r²SCAN predicts that a (110)-oriented film of Hf₂Pt₃Pd (ca. 7 Å thick, outermost palladium exchanged for nickel) has a workfunction of 4.46 eV.
PET-OMat-S (machine-learned potential) predicts that Zr4Ru3PtGe4 (space group Pm) has a volume per atom of 17.1 Å³/atom.